Simulation summary

HSE gives a Ta atom occupying a Zr lattice site paired with a N atom occupying an O lattice site in monoclinic zirconium oxide (charge +1, spin 1/2, on the O site with 3 Zr at a mean 2.09 Å, about C1 symmetry, nucleus: O with 3 Zr at 2.06 to 2.15 Å, 2.82 Å from the atom with the most spin) (remark: this charge is never the stable one) a ¹⁷O A-tensor eigenvalue of smallest magnitude of -1.36 MHz, a ¹⁷O A-tensor eigenvalue of intermediate magnitude of -1.55 MHz, a ¹⁷O A-tensor eigenvalue of largest magnitude of -12.9 MHz and an A_iso^core(¹⁷O) of 3.02 MHz.

transition-state theory with Eckart tunneling on PBE0-D3(BJ)//ωB97X-D3(BJ) predicts that the gas-phase reaction HfCp2Cl2 + Si(NH2)4 → Hf(NH2)CpCl2 + Si(NH2)3(cyclo[CHCHCHCHCH]) (second reactant: a molecular model of an amino group; surface modeled: silicon nitride) (remark: not checked against measurements; another of the model's groups binds in the highest saddle, which may lie too low) has a log10 k at 100 °C (high-pressure limit, k in cm³ molecule⁻¹ s⁻¹) of -31.8, a log10 k at 200 °C (high-pressure limit, k in cm³ molecule⁻¹ s⁻¹) of -28.7, a log10 k at 300 °C (high-pressure limit, k in cm³ molecule⁻¹ s⁻¹) of -26.7 and a log10 k at 400 °C (high-pressure limit, k in cm³ molecule⁻¹ s⁻¹) of -25.2.

r2SCAN+rVV10 predicts that a surface O atom (bonded to H and Al, and to Zr of the adsorbate; 0.5 Å below the adsorbate-free surface's top heavy atom) beside reacted ZrCp(NMe2)3 (turned into C11H24N3Zr (with H from the slab, on O)) on amorphous Al2O3 with 7.2 OH groups/nm² (surface coverage 0.45 nm⁻²) (remark: one small patch, and a learned potential made the glass; the surface is metastable, as it has a lower form; other products may be lower) has a d(O–H) of 0.96 Å, a d(O–Al) of 1.91 Å and an interatomic distance of the O-Zr bond (substrate to adsorbate) of 2.19 Å.

HSE gives O_i in a-In-Ga-Zn-O (In:Ga:Zn = 1:3:2) (mean over 3 sites with 1 In + 1 Ga + 1 Zn around the defect's anion, Fermi level at the conduction band minimum, against ½O2) (remark: a learned potential made the glass; not checked against measurements, and a related check on crystals missed) an energy required to form the defect in charge state -2 of -1.77 eV.

HSE06-D3(BJ)//r2SCAN+rVV10 predicts that the etch step Br2(g) → Br (on a further Si and a further Si) + Br (on a further Si), with the surface's Si-Si parted (the first reaction of Br2 near the Si-Si back bond of (*Si)2SiBr2; once the site has reacted with 1 HBr) on Si(100)-(2×1), with one H on each dimer atom (1.18 nm² cell) (remark: not checked against measurements) has a binding energy of the reactant to the surface (negative if bound) of -0.46 eV and an E_rxn (product minus isolated reactants) of -0.75 eV.

harmonic transition-state theory on optB88-vdW//rev-vdW-DF2 predicts that dissociation of adsorbed BH2OC(CH3)(CHC(CH3)(O)) into acac* and BH2* on Ir(100) (acac: acetylacetonate) (remark: the same calculation in rev-vdW-DF2 missed its lab check on barriers; the barrier may be far too high, as the path may not begin at the reactant's lowest pose; a reactant or product has no intact minimum; further bonds break past the saddle) has a log10 of the reactive sticking probability at 300 °C of 0.0.

optB88-vdW//rev-vdW-DF2 predicts that the decomposition of AlCl* to Al* and Cl* on the (110) surface of RhAl, Al/Rh-terminated and precovered with 8.9 O per nm² (surface cell area 1.01 nm²) (remark: the same calculation in rev-vdW-DF2 missed its lab check on clean surfaces' barriers; the saddle has no imaginary mode on a rigid slab; the surface itself rearranges; the layer rearranges into a higher form than its reference, and a lower one may exist; may include a further rebuilding of the surface; any barrier to entering the layer is left out) has a TS energy vs. gas-phase reactant of -2.93 eV.

r2SCAN molecular dynamics predicts that the silicon recoil atom in SiO2 (silicon dioxide) (quartz (α) structure, 4 O nearest neighbours, 180-atom supercell, 0 K, displacement direction roughly opposite one bond, 3° off it, 66° from the closest bond direction, angle to c axis 68°, 1.4 Å impact parameter on the Si atom 4.7 Å ahead, one trajectory after a 39.1 eV kick) (remark: may depend on what counts as a vacant site) has a number of O lattice sites left unoccupied of 0.00 and a number of Si lattice sites left unoccupied of 0.00.

PBEsol at r2SCAN's lattice predicts that a B atom occupying an Al lattice site paired with a B atom occupying an Al lattice site in wurtzite aluminum nitride (charge +1, C1 symmetry, local vibrational mode: the 2nd highest of 2) has a harmonic wavenumber of 971 cm-1.

r2SCAN-D4//ωB97X-D3(BJ) predicts that the gas-phase protolysis Pt(MeCp)(CH3)2I + HI → Pt(MeCp)(CH3)I2 + CH4 (remark: the same calculation in ωB97M-V missed its lab check on activation energies) has a TS enthalpy at 298 K relative to separated reactants (singlet pathway, step 2 of 2) of 85.5 kJ/mol.

r2SCAN+rVV10 predicts that one Se atom on suspended monolayer hexagonal BN with a tetravacancy of one N and its three bonded neighbours (at the deepest site) (remark: bonds of the sheet break open) has a guest–midplane distance of 0.24 Å, a partial charge on Se (Bader) of 1.23 e, a μ_Se (PAW sphere) of 0.33 μB, a smallest separation between the guest selenium and any nitrogen atom of the host sheet of 1.78 Å, a largest shift in position of a sheet atom of 0.55 Å and a total spin magnetic moment of 2 μB.

rev-vdW-DF2 predicts that HCOO adsorbed on Mo(321) precovered with 3.6 N(CH3)2 per nm² (1.11 nm² cell) has a q_Bader(ads) of -1.33 e, an adsorption-induced work function change of 0.04 eV and a largest harmonic frequency of the adsorbed species of 2989 cm-1.

ωB97M-V/SMD//B3LYP-D4 predicts that the first transition state in the aqueous cleavage of the Si-O bond of SiH2(GeH3)-OH (a cluster model of SiGe) by OH⁻ (3 further explicit waters, etchant at 1 mol/L, associative path; at this point: Si-O forms) has a Wiberg bond index of the Si–O bond to the leaving group of 0.77, an IAO atomic charge at the Si centre of 0.92 e, a leaving-oxygen IAO charge of -0.93 e and a Si-O Wiberg bond order (forming bond) of 0.10.

GGA-PBEsol gives PtCoO2 (platinum cobalt oxide) [R-3m] (delafossite structure, in shear on (0001) along [01-10], other stresses relaxed) a true shear stress at a shear strain of 38.5% of 26.8 GPa.

PBEsol (partly with r2SCAN force constants) + T-matrix gives a vacancy on Se's site in zinc-blende ZnSe [F-43m] (charge +2) (remark: not checked against measurements; the defect's scattering is probably a little low; a charged defect's resonance can depend on the cell's size; a lower structure may have been missed; this charge state may not be the stable one) a minimum resonant phonon-scattering frequency, sharp or broad, from the phase shifts δ(ω) of 2.8 THz.

r2SCAN+rVV10 predicts that antipolar orthorhombic (Pbca) Hf0.5Zr0.5O2 co-doped with 6.25 cat.% Al and 6.25 cat.% P (no applied stress, one SQS realization with cell contents Hf14Zr14Al2P2O64) has an effective coordination number (ECN) of P of 4.0, a mean bond distance of P to its bonded neighbours of 1.560 Å, an effective coordination number (ECN) of O of 3.0 and a mean bond distance of O to its bonded neighbours of 2.039 Å.

PBE0-D3(BJ)/SMD//B3LYP-D4 with 12 explicit outer waters predicts that the aqueous half-reaction [TiF5(OH)]²⁻ + H⁺ + e⁻ ⇌ [TiF5(H2O)]²⁻ (remark: the method's mean absolute error on like measurements is 0.19 V) has a standard redox potential (vs. SHE) of -0.26 V.

HSE06 (partly with r2SCAN force constants) + T-matrix and Boltzmann transport gives a B atom occupying an In lattice site in bixbyite indium sesquioxide [Ia-3] (C2-symmetry In site, charge +3, N↑ − N↓ = 1, off-centre B, free carriers not scattering phonons, 1e20 cm⁻³ defects) (remark: the same calculation in r2SCAN missed its lab check on dopants that give free carriers; the defect's scattering is probably a little low; leaves out scattering by the defect's spin or reorientation) an avg. phonon-defect scattering rate (ΔIFC only, f = 0.5 THz) of 0.14 ns⁻¹, an avg. phonon-defect scattering rate (ΔIFC only, f = 1 THz) of 2.5 ns⁻¹, an avg. phonon-defect scattering rate (ΔIFC only, f = 1.5 THz) of 16 ns⁻¹, an avg. phonon-defect scattering rate (ΔIFC only, f = 2 THz) of 67 ns⁻¹, an avg. phonon-defect scattering rate (ΔIFC only, f = 3 THz) of 150 ns⁻¹ and an avg. phonon-defect scattering rate (ΔIFC only, f = 4 THz) of 130 ns⁻¹.

r2SCAN-D4//rev-vdW-DF2 predicts that solid Pd(C12H28NP2Te2)2 (C12H28NP2Te2 has SMILES CC(C)P(=[Te])(N=P([Te-])(C(C)C)C(C)C)C(C)C) (1 formula unit per primitive cell of the P-1 molecular crystal) (remark: the same calculation in rev-vdW-DF2 missed its lab check on differences between like compounds; melting and decomposition are ignored; this method overstates metal-organics' vapor pressures, on average over tenfold; a very soft mode may overstate the entropy and pressure) has a log₁₀(P_sat/Pa) at 25 °C of -14.2, a log₁₀(P_sat/Pa) at 350 °C of 3.6, a log₁₀(P_sat/Pa) at 400 °C of 4.8, a log₁₀(P_sat/Pa) at 450 °C of 5.8 and an equilibrium sublimation temperature at p = 1 Torr of 571 K.

r2SCAN+rVV10 gives a regular Hf-O bond near the interface of amorphous HfO2 on monolayer MoS2 (1.6 Å into the amorphous HfO2 from interface 1, total charge 0, reaction: Hf-O + H2 → Hf-H + H-O) (remark: one path at one site in one model; not checked against measurements) an energy of the initial state with respect to the neutral site plus free H2 of 0.59 eV, a ΔETS vs. neutral site + H2(g) of 1.15 eV and an EFS relative to neutral site + H2(g) of 0.93 eV.

HSE06 ΔSCF gives an N atom (bonded to 2 Si at 1.73 to 1.76 Å and 1 Al at 1.95 Å; 0.0 Å from the defect's centre; 1.1 Å into the amorphous Si3N4 from the interface at the metal face (0001) of Al0.25Ga0.75N) at an N dangling bond (backed by two Si and one Al) (charge 0; spin moment 1 μB; 1.1 Å into the amorphous Si3N4 from the interface at the metal face (0001) of Al0.25Ga0.75N) in a stack of polar-oriented Al0.25Ga0.75N with Si3N4 overlayers (remark: atoms' shifts narrowly missed their lab check; one small model of the interface; the mean of any spin-split line; the carrier is trapped on other atoms nearby) a ΔEB(N 1s) relative to the same atom in the defect-free system of -2.10 eV.

r2SCAN+rVV10 predicts that a surface Ta atom (bonded to 5 N, and to O of the adsorbate; 0.7 Å below the adsorbate-free surface's top heavy atom; one of 2 alike) beside intact adsorbed W(CO)6 on adsorbate-free cubic-phase TaN(100) with structural distortion (surface coverage 0.65 nm⁻²) (remark: the thin slab distorts; the surface is metastable, as it has a lower form; a lower magnetic state wasn't used) has a shortest Ta–N bond of 2.14 Å, a longest Ta–N bond length of 2.30 Å and an interatomic distance of the Ta-O bond (substrate to adsorbate) of 2.28 Å.

r²SCAN predicts that B-vacancy-assisted migration of B-site La in c-boron nitride (path: the lowest for long-range travel, charge -3) (remark: not checked against measurements) has a migration energy ΔEm of 4.96 eV, a ΔVm (> 0 if the migration barrier rises under compression) of 0.3 Å3, a strain derivative of the migration barrier for biaxial strain in the (001) plane (tensile positive), minimum over orientations of -138 meV/%, a biaxial strain sensitivity of the activation energy for migration, (001) plane, tension positive, signed maximum over orientations of 196 meV/%, a (∂Em/∂ε)_min over orientations, uniaxial stress along [110], tension positive of -152 meV/% and a largest (most positive) strain coefficient of the migration energy among orientations, under uniaxial tension along [110] of 186 meV/%.

HSE predicts that an interstitial vanadium atom in 3C-silicon carbide [F-43m] (lowest-energy structure on the migration pathway) (remark: a rival form or path lies close; not checked against measurements) has a lowest principal value of the defect elastic dipole, q = +2, Fermi energy at the valence-band maximum (expansion positive) of 17.8 eV, an elastic dipole tensor, middle principal component, q = +2, EF at VBM, positive if the defect expands the lattice of 21.4 eV and an elastic dipole tensor, max. principal value (q = +2, EF at VBM, > 0 for expansion) of 21.4 eV.